Simulation summary

When the nearest metal to an H on metal at interstitial H (charge -1) in non-crystalline In–Ga–Zn oxide with [In]:[Ga]:[Zn] = 4:2:3 is calculated with HSE06 ΔSCF on r²SCAN geometries (remark: not checked against measurements; a learned potential made the glass; without the cell's charged background, about 0.2 eV higher per unit of positive charge; some sites include a lasting rearrangement of the glass; most sites probably have a lower form), the core-level Zn 2p binding-energy shift (relative to its element's mean in the defect-free film, mean over 8 sites where that is Zn) is -0.05 eV.
When cleavage through a sheet of Ru on Rh sites in the (111) plane of Rh (Fm-3m) (4.0 Ru per nm² or 1 per 4 primitive cells of the plane, neutral cell, cut between atomic planes 2.19 Å apart) is calculated with PBEsol on rescaled r²SCAN geometries (remark: not checked against measurements; may be of another magnetic state), the relaxed work of separation (both faces together) is 5.07 J/m².
We ran HSE06 ΔSCF on r²SCAN+rVV10 geometries on an N atom (in C8H25N4Sn; bonded to H, 2 C and Sn) of reacted Sn(NMe2)4 (turned into C8H25N4Sn (with H from the slab, on Hf and O)) on hydroxylated m-HfO2(-111) with 2.3 terminal OH, 2.3 bridging OH and 2.3 H2O per nm² (surface concentration Γ = 0.76 nm⁻²) (remark: not checked against measurements; other products may be lower) and found that its core-level N 1s binding-energy shift (relative to N bonded to 2 C and Sn in gaseous Sn(NMe2)4) is 1.49 eV.
We ran HSE06 on aluminum incorporated on the zinc sublattice complexed with the indium vacancy in ZnGaInO4 (P2/m, No. 10) (ordered cation arrangement, at the In site with 6 O nearest neighbours, mean distance 2.19 Å, net magnetization 2 μB in charge state 0 and 1 μB in charge state -1) (remark: one charge is never the lowest (negative U); the same atoms are lower as another defect; the spin is unsure; from an extrapolated curve; such values missed their lab check) and found that its relaxation energy (charge 0, from the geometry of charge -1) is 1.11 eV and its Huang Rhys factor (charge 0, from the geometry of charge -1) is 37.
We ran HISS on a V_O–2H complex near the Al2O3/Ga-terminated GaAs(001) interface (0.1 Å into the amorphous Al2O3 from interface 1, the upper cation-terminated (001) face of GaAs against Al2O3) (remark: one site in one model; one charge is only metastable; the same calculation in HSE06 missed its lab check) and found that its transition level above valence band of GaAs (0/-1) is 2.25 eV.
We ran r²SCAN on indium on the gallium sublattice at the Ga-core Lomer dislocation in GaP (F-43m, No. 216) (Burgers vector 1/2⟨110⟩, line along ⟨110⟩, glide plane (001), core structure: 5/7 ring, one defect per 15.4 Å of line) (remark: this method missed its lab check in Si; the crystal between the cell's cores is strongly sheared) and found that its binding energy to the dislocation (positive if they attract, charge 0) is 0.53 eV.
We ran HSE06-D3(BJ)//r²SCAN+rVV10 on the etch step (*Ge)2GeF2 + HF(g) + HF(g) → (*Ge)GeF3 + *GeH + HF(g) (HF breaking the Ge-Ge back bond, with a second HF as the proton's relay; once the site has reacted with 1 HF) on dimerized Ge(100)-(2×1) with one terminal Ge-H bond per dimer atom (in-plane cell area of 1.28 nm²) (remark: not checked against measurements) and found that its co-adsorption energy of both molecules before reaction (negative if bound) is -0.81 eV, its reaction energy (from the separated reactants to the separated products) is 0.06 eV, its reaction energy (from the separated reactants to the adsorbed products, before desorption) is -0.16 eV and its desorption energy of the gaseous product is 0.22 eV.
When the band of the antisymmetric deformation of CH3 bonded to O (6 modes per cell) at the reacting site before the step O-Hf(OMe)3* + H2S → O-Hf(OMe)2(SH)* + MeOH (earlier: Hf(OMe)4 monomer binds at O-H and loses OMe as MeOH) on OH-terminated α-cristobalite SiO2(101) with 4.9 single Si-OH groups per nm² (simulation cell of 1.6 nm²) is calculated with r²SCAN+rVV10 (remark: such values missed their lab check in r2SCAN+rVV10), the harmonic wavenumber (intensity-weighted mean) is 1487 cm-1 and the harmonic wavenumber with D in place of H is 1072 cm-1.
We ran PBE0-D3(BJ)//ωB97X-D3(BJ) on the reactant complex (RC) of the protolysis Ru(NH2)2Cl2(g) + NH3(g) → Ru(NH2)3Cl(g) + HCl(g) (S = 0) (remark: not checked against measurements) and found that its enthalpy at 298 K relative to the separated reactants is -132.9 kJ/mol.
When the removal of one surface atom as SnF4(g) on initially bare rutile SnO2(110), after adsorbing 7.0 HF per nm² (1.29 nm² cell) is calculated with HSE06//r²SCAN+rVV10 (remark: not checked against measurements; an upper bound; sensitive to the slab's thickness), the removal energy (at the easiest site found, with any ligands taken from the surface) is 4.10 eV.
We ran optB88-vdW//rev-vdW-DF2 on N(CH3)2* → CH3NCH2* + H* on Si-terminated NbSi2(10-12) with 13.7 Si/nm² preadsorbed (A = 1.53 nm²) (remark: the same calculation in rev-vdW-DF2 missed its lab check on clean surfaces' barriers; the surface itself rearranges; the layer rearranges into a lower form than its reference; the layer has a lower arrangement that the search missed) and found that its reverse activation barrier from the separately adsorbed products is 1.17 eV.
When a surface P atom (bonded to 2 F and N of the adsorbate; 0.8 Å above the adsorbate-free surface's top heavy atom) beside reacted NF3 (split into N (on In and P), 2 × F (on P) and F (on In)) on bare (110) face of InP (surface concentration Γ = 0.68 nm⁻²) is calculated with HSE06 ΔSCF on r²SCAN+rVV10 geometries (remark: its lab check passed, but had no case like this; other products may be lower), the core-level P 2p3/2 binding energy (from the vacuum level of the adsorbate-free surface, calibrated to one measured line) is 137.84 eV and the core-level P 2p3/2 binding-energy shift (relative to the substrate's own line) is 4.50 eV.
When O_i defect in amorphous In-Ga oxide, cation ratio In:Ga = 1:5 (average over sites) is calculated with HSE06 (relaxed in HSE06) + transition-state theory with r²SCAN prefactors (remark: a learned potential made the glass; not checked against measurements; it may sooner change its charge at most sites; a lower hop is often missed), the log10 of the lowest-barrier hop's rate per second (charge 0, the O-O bond passes to another pair of O, at 100 °C) is -5.7, the log10 of the lowest-barrier hop's rate per second (charge 0, the O-O bond passes to another pair of O, at 250 °C) is -0.3 and the log10 of the lowest-barrier hop's rate per second (charge 0, the O-O bond passes to another pair of O, at 400 °C) is 2.8.
We ran PBEsol on rescaled r²SCAN geometries on a freestanding 0.42-nm-thick (11-20)-oriented thin film of Al3Pd2 (P-3m1, No. 164) (2-layer slab at 300 K, current in the [0001] direction) (remark: not checked against measurements) and found that its ballistic conductance per width is 5.79 G₀/nm, its ballistic conductance per cross-sectional area is 1.07 ×10¹⁵ S/m², its ratio to the bulk's ballistic conductance per area is 2.31 and its ratio to the bulk's conductivity (at the same constant relaxation time) is 1.54.
We ran RPBE on a single In adatom at a B step (with a triangular microfacet) of Cu(111) (remark: the same calculation in r2SCAN+rVV10 missed its lab check on barriers) and found that its hopping barrier on the upper terrace is 0.027 eV, its hopping barrier along the step's foot is 0.175 eV, its barrier for descending the step by a hop, from its upper edge is 0.237 eV, its Ehrlich-Schwoebel barrier by a hop (descent saddle less terrace saddle) is 0.206 eV, its barrier for descending the step by exchange, from its upper edge is 0.233 eV and its Ehrlich-Schwoebel barrier by exchange (descent saddle less terrace saddle) is 0.202 eV.
When mercury incorporated on the silicon sublattice in 4H-SiC (4H polytype, charge 0, spin 1, on the hexagonal site of Si, about Cs symmetry, nucleus: Si with 4 C at 1.85 to 1.89 Å, 1.85 Å from the atom with the most spin, mean of 4 alike) is calculated with DD-PBE0 on HSE06 geometries (remark: the isotropic part lacks core polarization), the isotropic ²⁹Si hyperfine coupling a is 8.74 MHz and the axial ²⁹Si hyperfine coupling b (A∥ = a + 2b) is -0.22 MHz.